DFT results

Crystal, Symmetry, Case, Method, Remark, Result
TiVMoPt, "F-43m, no. 216", -, SG4, -, elastic Debye temperature θD 400.6 K
In2NiCu, P4/mmm, -, DFT-PBEsol, -, ρ0λ within the basal plane 10.84 10⁻¹⁶ Ω m²; ρλ figure of merit for c-axis transport 11.70 10⁻¹⁶ Ω m²
CdIrF6, "R-3, no. 148", -, DFT-r2SCAN, -, theoretical density 6.223 g/cm3
BaSn2S3, "I4/mmm, no. 139", -, mTASK, -, direction-averaged hole mass mh (harmonic mean) 0.162 m_e; median ħω of optical transitions 3.804 eV
Zr4GeSn3, "P-43m, no. 215", -, SCAN, -, theoretical band gap Eg 0.00 eV
Ba2ZnO2Br2, "C2/m, no. 12", -, DFT-r2SCAN, -, E_form -2.46 eV/atom
MgTiCuZn, "F-43m, no. 216", -, DFT-PBEsol, -, E_form -0.11 eV/atom
Ca4CdTe5, "I4/mmm, no. 139", -, PET-OMAD-S (machine-learned potential), -, average volume per atom 30.4 Å3/atom
NbNi2Si2, "I4/mmm, no. 139", -, r2SCAN+rVV10, -, average volume per atom 12.7 Å3/atom
Zr4TiAg, "P4/mmm, no. 123", -, DFT-r2SCAN, -, ρλ figure of merit for c-axis transport 34.05 10⁻¹⁶ Ω m²
Ba2GaBiO6, "Fm-3m, no. 225", -, MACE-MPA-0+D3(BJ) (machine-learned potential), -, K0 122 GPa
ReRh3, "P63/mmc, no. 194", -, optB88-vdW, -, mean density of states in a window of roughly ±0.2 eV centred on EF 1.133 states/eV per atom
Ta4WMoPt2, "Amm2, no. 38", -, PET-OMAD-S (machine-learned potential), -, min. optical phonon freq. at Γ (imag. as negative) 78.58 cm⁻¹
LaBiFeAlO6, "R3, no. 146", -, MACE-MPA-0 (machine-learned potential), not the ground state, min. optical phonon freq. at Γ (imag. as negative) 89.36 cm⁻¹
SnGeSi, "P3m1, no. 156", +1% biaxial strain in the (0001) plane, DFT (LDA), -, mean density of states in a window of roughly ±0.2 eV centred on EF 0.047 states/eV per atom
Mn2OSe, "Fdd2, no. 43", -, r2SCAN+rVV10, -, highest spin magnetic moment among all atomic sites 4.010 μB